Computed values

compound  symmetry  system  theory  remark  formation energy sensitivity to equibiaxial tensile strain in the (001) plane for the defect with charge 0, ∂E_form/∂ε [meV/%]  slope of defect formation energy vs. axial tensile strain, uniaxial stress in the [100] direction, q = 0 [meV/%]
HfO2  Pca21  C on O's site next to N on O's site, in its lowest form at each charge  DFT-r2SCAN  the supercell may bias an open shell's anisotropy; not checked against measurements  -321  -128